Calculated properties

r2SCAN predicts that lutetium orthotantalate in No. 115 (remark: doubtful) has an electron band mass of 0.74 mₑ. PBEsol gives ordered Sn₀.₅Si₀.₅C in No. 156 ([11̄00] axis strained uniaxially by +1.5%) an electron band mass of 0.39 mₑ. RPBE gives TiSiO4 in Cmmm an electron band mass of 0.83 mₑ. r2SCAN predicts that ordered BaZr₀.₅Ti₀.₅O₃ in No. 123 ((110) in-plane biaxial strain of +1%) has an electron band mass of 0.70 mₑ. optB88-vdW predicts that InLiH₂F₂ in No. 160 has an electron band mass of 0.53 mₑ. PBEsol gives ordered Hf₀.₇₅Ti₀.₂₅O₂ in No. 123 (in the unit cell of Hf₃ZrO₈) (remark: doubtful) an electron band mass of 1.59 mₑ. r2SCAN predicts that ordered InGa₀.₅Al₀.₅O₃ in No. 8 ((001) in-plane biaxial strain of -2%) has an electron band mass of 0.26 mₑ. PBEsol+D3(BJ) gives CaSnO2 in P4mm (remark: doubtful: it relaxed to a cell whose proportions differ from the given one's by over 8%) an electron band mass of 0.61 mₑ. r²SCAN+rVV10 gives Al₃B₄N₇ in No. 8 (pressurized to 8 GPa) an electron band mass of 0.55 mₑ. PBEsol gives InScAl₄N₆ in No. 8 an electron band mass of 0.29 mₑ. PBEsol gives LiAgF₂ in No. 8 (remark: doubtful: the differences between the cells may be largely numerical noise or rounding) an electron band mass of 0.74 mₑ. LDA gives ordered WSe₁.₂₅Te₀.₇₅ in No. 6 (remark: doubtful) an electron band mass of 0.59 mₑ. PBEsol predicts that double perovskite barium calcium tungsten oxide in No. 225 has an electron band mass of 0.80 mₑ. PBEsol predicts that YLuSi₂O₇ in No. 5 ([001] axis strained uniaxially by +2%) has an electron band mass of 0.47 mₑ. r2SCAN predicts that caesium cadmium bromide in No. 221 (in the unit cell of CsPbBr₃) has an electron band mass of 0.17 mₑ. PBEsol predicts that Ti₂Si₃C₅ in No. 160 has an electron band mass of 0.96 mₑ.